DFT results

We ran r²SCAN+rVV10 on Tl2PbIn2I6 in C2/m and found that its formation energy is -0.61 eV per atom.

When La11In9Al4 in Cmmm is calculated with r²SCAN, the electrons per atom (filled shells, La 5d) is 2.2, the band centre from the Fermi level (filled shells, La 5d) is -1.63 eV, the electrons per atom (filled shells, La 4f) is 0.1, the band centre from the Fermi level (filled shells, La 4f) is -0.96 eV, the electrons per atom (filled shells, In 5s) is 1.1 and the band centre from the Fermi level (filled shells, In 5s) is -5.44 eV.

We ran HSE06 on Ba2YAlTe5 in Cmc21 and found that its calculated band gap is 1.71 eV.

When Er₅Si₄ in P2₁/c is calculated with r²SCAN, the resistivity times mean free path along worst axis is 146 ×10⁻¹⁶ Ω m² and the spin polarisation of current is 16 %.

We ran r²SCAN on Rh2Pt2Cu in C2/m and found that its mean interband ε2 from 800 to 2500 nm is 111.

We ran r²SCAN on Sr₂MgReO₆ in C2/m and found that its interband ε2 (0.5 eV) is 3.8, its interband ε2 (0.75 eV) is 0.48, its interband ε2 (1 eV) is 0.06, its interband ε2 (1.25 eV) is 0.00, its interband ε2 (1.5 eV) is 0.00 and its interband ε2 (2 eV) is 0.00.

We ran r²SCAN on La3Zn4Ga2 in C2/m and found that its field gradient Vzz (Ga) is 3.76 ×10²¹ V/m², its field gradient's asymmetry (Ga) is 0.10, its quadrupole coupling size (Ga) is 15.5 MHz and its highest NQR line (Ga) is 7.78 MHz.

We ran r²SCAN+U on ganomalite (Ca₅Pb₉MnSi₉O₃₃) and found that its site moments (Mn) is 4.32 μB.

We ran r²SCAN on the 119Sn Mössbauer spectrum of Ni3TiSn2(PO4)6 in R3 and found that its mean isomer shift against CaSnO3 or SnO2 is 0.00 mm/s.

When HoRh₆Ge₄ in P6̄m2 is calculated with r²SCAN, the mean Bader basin volume (Ho) is 15.6 Å³, the mean Bader basin volume (Rh) is 16.6 Å³ and the mean Bader basin volume (Ge) is 13.2 Å³.

When Ni6RuGa in Fmmm is calculated with r²SCAN, the site moments (Ru) is 1.02 μB and the site moments (Ga) is -0.04 μB.

We ran r²SCAN+U on green phase BaY₂CuO₅ and found that its quadrupole coupling size (Cu) is 71.6 MHz and its highest NQR line (Cu) is 35.8 MHz.

When Bi₂MnS₄ in Fd3̄m is calculated with r²SCAN+rVV10, the distance to the next valence band of its spin is 0.00 eV.

We ran r²SCAN+rVV10 on La₆P₂NS₃ in C2/m and found that its plasma frequency is 3.08 eV, its rms Fermi velocity is 4.90 ×10⁵ m/s, its resistivity times mean free path is 27.1 ×10⁻¹⁶ Ω m², its lowest plasma frequency is 2.95 eV, its highest plasma frequency is 3.16 eV and its resistivity times mean free path along best axis is 25.8 ×10⁻¹⁶ Ω m².

When HfO₂ in P2₁2₁2 is calculated with r²SCAN shifted to the HSE06 gap, the refractive index at long wavelengths is 2.13, the electronic permittivity is 4.53, the refractive index at 589 nm is 2.16, the birefringence at long wavelengths is 0.097, the birefringence at 589 nm is 0.101 and the Abbe number is 49. When HfO2 (phase not stated) is measured, the refractive index is 1.95 (infrared) and the electronic permittivity is 4 (from refractive index squared).

We ran r²SCAN on Ti₄ZnSiN₂ in P6̄m2 and found that its mean Bader charge (Ti) is 1.47 e, its mean Bader charge (Zn) is -0.95 e, its mean Bader charge (Si) is -1.13 e and its mean Bader charge (N) is -1.89 e.

When BiGa2S4 in P4/nnc is calculated with r²SCAN shifted to the HSE06 gap + SOC, the refractive index at long wavelengths is 2.63, the electronic permittivity is 6.90, the refractive index at 589 nm is 2.95, the birefringence at long wavelengths is 0.033, the birefringence at 589 nm is 0.002 and the onset of direct absorption at 1 per μm is 2.57 eV.

When PrCo₅P₃ in Pnma is calculated with r²SCAN, the formation energy is -0.69 eV per atom.

When Rb₂CeCu₂Se₄ in C2/m is calculated with HSE06, the calculated band gap is 1.10 eV.

When Ti3Ir2Cu in Cmmm is calculated with r²SCAN, the plasma frequency is 3.42 eV, the rms Fermi velocity is 3.78 ×10⁵ m/s, the resistivity times mean free path is 16.7 ×10⁻¹⁶ Ω m², the lowest plasma frequency is 2.89 eV, the highest plasma frequency is 3.98 eV and the resistivity times mean free path along best axis is 13.1 ×10⁻¹⁶ Ω m².

When C₁₄H₁₃N₃O₇Zn in P1̄ is calculated with r²SCAN+rVV10, the formation energy is -0.34 eV per atom.

We ran r²SCAN on LaMg₂Sn₂ in I4/mmm and found that its volume is 26.8 Å³ per atom.

We ran r²SCAN on BiOF in Pnma and found that its mean Bader charge (Bi) is 2.04 e, its mean Bader charge (O) is -1.23 e and its mean Bader charge (F) is -0.81 e.

When CsSrRhF₆ in Imma is calculated with r²SCAN, the formation energy is -2.92 eV per atom.